DFT results

Task: estimate the r2SCAN meta-GGA result for N-substituted SiGe (F-43m, 3.12% N occupancy on the Si site, 7.3×10²⁰ cm⁻³) (ordered alloy, neutral dopants in a periodic supercell, undoped r2SCAN lattice parameters, -43m site symmetry) (remark: not checked against measurements).
Answer: ⟨dNN⟩ around N 2.142 Å, deviation of the nitrogen position from the ideal site 0.00 Å and average bond length of the replaced host atom before doping 2.402 Å

Task: estimate the HSE06-D3(BJ)//r²SCAN+rVV10 result for the reaction Ge-H* + SnCl4 → Ge-Cl* + SnHCl3 on Ge(100)-(2×1) with H-Ge-Ge-H surface dimers (one H per dimer atom) (cell footprint 1.28 nm²) (remark: not checked against measurements).
Answer: adsorbed-product state energy with respect to the isolated reactants -0.60 eV, net reaction energy with reactants and products at infinite separation -0.12 eV and desorption energy of the gaseous by-product 0.48 eV

Task: estimate the r2SCAN meta-GGA result for a Ga atom (bonded to 4 O; 3.99 Å from the defect) at interstitial H (charge -1; as H on metal; nearest metals In at 1.8 Å, In at 2.1 Å, In at 3.1 Å, In at 3.5 Å and In at 3.7 Å) in non-crystalline In-Ga oxide of metal composition In:Ga = 3:1 (remark: not checked against measurements; a learned potential made the glass; usually not the lowest form at this charge; without the cell's charged background, about 0.2 eV higher per unit of positive charge; with the core hole its sign may differ).
Answer: Ga 1s binding energy shift without final-state effects, relative to the Ga average in the defect-free film -0.16 eV and initial-state Ga 1s core-level binding energy shift relative to the same atom in the defect-free structure -0.05 eV

Q: What does PBEsol + Landauer transport give for the Σ3 [1-10] asymmetric tilt grain boundary joining (55-1) and (117) grain faces in CsCl-type RhAl (remark: the same calculation in r2SCAN missed its lab check on pure metals' clean boundaries)?
A: The areal resistance is 3.94 fΩ m², the mean probability of electron backscattering into the (55-1) grain for incidence from that grain is 61.9 %, the mean probability of electron backscattering into the (117) grain for incidence from that grain is 65.7 % and the ballistic Landauer conductance per unit area is 0.1619 ×10¹⁵ S/m².